Task: estimate the r²SCAN on HSE06 geometries result for the C-vacancy pair (CO–VO) in m-HfO2 (charge -1, spin 1/2, on the O site with 4 Hf at a mean 2.20 Å and the O site with 3 Hf at a mean 2.08 Å, about C1 symmetry, nucleus: Hf with 5 O at 2.09 to 2.20 Å and 1 C at 2.11 Å, 4.1 Å from the atom with the most spin) (remark: hardly checked against measurements for such a metal; the orbital term is left out, and may be large; the isotropic part lacks core polarization).
Answer: ¹⁷⁷Hf Fermi contact hyperfine interaction 22.9 MHz and ¹⁷⁷Hf anisotropic hyperfine parameter b (A∥ = a + 2b) 3.90 MHz